Calculated properties

zirconium copper nitride Zr4CuN2 (Cmcm), P interstitial
functional: r2SCAN meta-GGA
total magnetic moment of the cell with one extra P atom relative to the pristine cell: 0.00 Bohr magnetons

scandium tantalum nitride Sc5TaN6 (C2/m), P interstitial
functional: r2SCAN meta-GGA
total magnetic moment of the cell with one extra P atom relative to the pristine cell: 0.00 Bohr magnetons

zirconium lead oxide Zr3PbO (Cmcm), P interstitial
functional: r2SCAN meta-GGA
total magnetic moment of the cell with one extra P atom relative to the pristine cell: 0.00 Bohr magnetons

Ti4GaN2 (Cmcm), interstitial P
functional: r2SCAN meta-GGA
total magnetic moment of the cell with one extra P atom relative to the pristine cell: 0.00 Bohr magnetons